Calculated properties

AgCuSn (Imm2) / HSE06 / density of states within about 0.2 eV of the Fermi level 0.248 states/eV per atom / mean Fermi velocity 11.47 10⁵ m/s
orthorhombic RuV₃ (Immm) / LDA / density of states within about 0.2 eV of the Fermi level 0.670 states/eV per atom / mean Fermi velocity 4.404 10⁵ m/s
tetragonal PdNb₂ (I4/mcm), -2.4% biaxial strain in the (001) plane / HSE06 / density of states within about 0.2 eV of the Fermi level 0.854 states/eV per atom / energy relative to the unstrained cell 25.04 meV/atom / mean in-plane stress, positive in tension -9.954 GPa
tetragonal Al₃Ag₂Ta (P4mm) / AM05+SOC / density of states within about 0.2 eV of the Fermi level 0.442 states/eV per atom
rhombohedral ZrHfCO (R3m) / vdW-DF-cx / density of states within about 0.2 eV of the Fermi level 0.121 states/eV per atom
HfPdCuSi2 (I-4m2) / r2SCAN+rVV10 / density of states within about 0.2 eV of the Fermi level 0.252 states/eV per atom
AuNi7 (Fm-3m) / PBEsol+SOC / density of states within about 0.2 eV of the Fermi level 1.713 states/eV per atom / largest spin moment on one atom 0.673 μB / largest orbital moment on one atom, in size 0.061 μB
monoclinic MoTeS₄ (P2/m), +3% biaxial strain in the (100) plane / rVV10 (remark: doubtful: it relaxed to a cell whose proportions differ from the given one's by over 8%) / density of states within about 0.2 eV of the Fermi level 0.565 states/eV per atom / spin polarisation near the Fermi level -4.25 % / largest spin moment on one atom 0.381 μB / energy relative to the unstrained cell 16.22 meV/atom / mean in-plane stress, positive in tension 3.627 GPa
orthorhombic MnTiBaAs₂O (Pmmm) / PBEsol / density of states within about 0.2 eV of the Fermi level 0.565 states/eV per atom / spin polarisation near the Fermi level -1.80 % / shear modulus (Hill average) 43.42 GPa / Young's modulus (Hill average) 109.5 GPa / largest spin moment on one atom 2.814 μB / Poisson's ratio (Hill average) 0.261
tetragonal W₃Mo₂V (P4/mmm) / PBEsol / density of states within about 0.2 eV of the Fermi level 0.484 states/eV per atom / shear modulus (Hill average) 130.0 GPa / Young's modulus (Hill average) 339.3 GPa / elastic constant C11 505.3 GPa / elastic constant C12 179.6 GPa / elastic constant C13 181.8 GPa
rock-salt HgS / LAK / density of states within about 0.2 eV of the Fermi level 0.454 states/eV per atom / mean Fermi velocity 4.302 10⁵ m/s
Y2RuNiZn (Imm2) / PBEsol / density of states within about 0.2 eV of the Fermi level 0.666 states/eV per atom
TaAgNiCu (I-4m2) / HSE06 / density of states within about 0.2 eV of the Fermi level 0.622 states/eV per atom / mean Fermi velocity 3.037 10⁵ m/s
rhombohedral Y₂SeS (R3m) / PBEsol / density of states within about 0.2 eV of the Fermi level 0.172 states/eV per atom
tetragonal CuHfSc₂ (P4/mmm), -1% uniaxial strain along [001] / LDA / density of states within about 0.2 eV of the Fermi level 1.008 states/eV per atom / mean Fermi velocity 2.866 10⁵ m/s
rhombohedral SnGe (R3̄m), +2% biaxial strain in the (0001) plane / LDA / density of states within about 0.2 eV of the Fermi level 0.192 states/eV per atom / mean Fermi velocity 5.027 10⁵ m/s
tetragonal Cd₅SSe₃Te (I4mm) / SOGGA / density of states within about 0.2 eV of the Fermi level 0.208 states/eV per atom
ZnAs (P-1), on the lattice of ZnP / mBEEF / density of states within about 0.2 eV of the Fermi level 0.055 states/eV per atom
orthorhombic NiSi (Pnma), +2% uniaxial strain along [100], other dimensions held / HSE12 / density of states within about 0.2 eV of the Fermi level 0.190 states/eV per atom / energy relative to the unstrained cell 4.612 meV/atom / uniaxial stress, positive in tension 5.854 GPa
Zn2GaAl (C2/m) / rMS-RPBEl / density of states within about 0.2 eV of the Fermi level 0.310 states/eV per atom / mean Fermi velocity 13.47 10⁵ m/s
tetragonal NbAsP (P4/nmm) / HSE03 / density of states within about 0.2 eV of the Fermi level 0.362 states/eV per atom
rhombohedral In₂Ni₃Te₂ (R3̄m) / r2SCAN+rVV10 / density of states within about 0.2 eV of the Fermi level 0.508 states/eV per atom
orthorhombic Al₂NiTi (Cmcm) / r2SCAN (remark: doubtful: the average over energy may be far from the value at the Fermi level itself, and can even change the other way) / density of states within about 0.2 eV of the Fermi level 0.518 states/eV per atom
tetragonal GaSnCu₂P₄ (I4̄) / r2SCAN / density of states within about 0.2 eV of the Fermi level 0.459 states/eV per atom
L12 NiPt₃, +6.75% shear strain between [110] and [001] / HSE06 / density of states within about 0.2 eV of the Fermi level 0.575 states/eV per atom / spin polarisation near the Fermi level -0.71 % / largest spin moment on one atom 1.492 μB / shear stress 7.190 GPa
LuZrTi2P2 (I4mm), -1.5% biaxial strain in the (001) plane / r2SCAN / density of states within about 0.2 eV of the Fermi level 0.629 states/eV per atom / energy relative to the unstrained cell 7.210 meV/atom / mean in-plane stress, positive in tension -4.663 GPa
monoclinic AgCu₂Ir₂ (C2/m) / HSE06 / density of states within about 0.2 eV of the Fermi level 0.475 states/eV per atom
La2RuLi3 (R-3m), on the lattice of La2RuZn3 / SCAN+rVV10 / density of states within about 0.2 eV of the Fermi level 0.715 states/eV per atom
MgTaPt2 (Pmm2) / PBEsol / density of states within about 0.2 eV of the Fermi level 0.528 states/eV per atom / mean Fermi velocity 5.276 10⁵ m/s / shear modulus (Hill average) 70.53 GPa / Young's modulus (Hill average) 189.2 GPa / Drude plasma energy (mean over directions) 5.390 eV / resistivity times mean free path, ρλ (mean over directions) 10.05 10⁻¹⁶ Ω m²
cubic BiInNb₆ (Pm3̄) / vdW-DF3-opt1 / density of states within about 0.2 eV of the Fermi level 1.340 states/eV per atom
rhombohedral Al₃In₂N₃P₂ (R3m) / BLYP / density of states within about 0.2 eV of the Fermi level 0.077 states/eV per atom
SnMoS3Te (P3m1) / BEEF-vdW (remark: doubtful) / density of states within about 0.2 eV of the Fermi level 0.343 states/eV per atom